Computed values

- AgSi$_{29}$N$_{40}$ [#1]: HSE06 theoretical band gap 0.95 eV
- Ba$_{2}$HgS$_{3}$ [#62]: HSE06 theoretical least direct gap 2.33 eV, theoretical band gap with spin-orbit coupling 2.30 eV
- Cu$_{16}$Cd$_{7}$ZnO$_{32}$ [#82]: r2SCAN+U formation energy -0.84 eV/atom
- Ca$_{2}$Rh$_{5}$B$_{4}$ [#69]: r²SCAN shear modulus 89 GPa, Young's modulus 228 GPa